Calculated properties

Crystal; Space group; Case; Method; Computed band gap Eg [eV]
rhombohedral ordered Cd₀.₅Hg₀.₅Te; R3m, #160; (112̄0) facet, thickness t = 9.4 Å; DFT-PBE; 0.9